DFT results

Calculations on Th2TiWN6 in #146 with r²SCAN yield a density of 10.23 g/cm^3, an energy relative to the most stable decomposition products of 16 meV atom⁻¹ and a cohesive energy per atom of 6.87 eV per atom.
With r²SCAN, we obtain for La2Cr2B3 in #164 a density of 5.36 g/cm^3, an energy relative to the most stable decomposition products of 326 meV atom⁻¹, a cohesive energy per atom of 4.80 eV per atom and a total DOS at the Fermi energy of 0.43 per eV per atom.